Calculated properties

| Compound | System | Method | Remark | Result |
|---|---|---|---|---|
| non-crystalline GeS2 | one CO2 molecule, static structure, most stable location in one simulation box, center-to-nearest-atom distance in undisturbed glass: 2.67 Å, shortest contact: O···Ge 2.52 Å | r2SCAN+rVV10 | a learned potential made the glass | rigid-host harmonic ω_max of the guest 2400 cm-1; harmonic wavenumber ν̃ of the 2nd highest guest mode in a rigid glass matrix 1350 cm-1; 3rd highest harmonic vibrational wavenumber of the guest in the rigid glass 630 cm-1; harmonic wavenumber ν̃ of the 4th highest guest mode in a rigid glass matrix 550 cm-1; harmonic wavenumber ν̃ of the 5th highest guest mode in a rigid glass matrix 170 cm-1; harmonic wavenumber ν̃ of the 6th highest guest mode in a rigid glass matrix 110 cm-1 |
| non-crystalline Y2Si2O7 | one He atom, at one cell's bottleneck, in a ring of 3 Y and 3 O atoms, centred 1.88 Å from the nearest atom of the undisturbed glass, closest contact He to O 2.09 Å, at the transition state | r2SCAN+rVV10 | a learned potential made the glass; bonds of the glass change | rigid-host harmonic ω_max of the guest 670 cm-1; harmonic wavenumber ν̃ of the 2nd highest guest mode in a rigid glass matrix 590 cm-1 |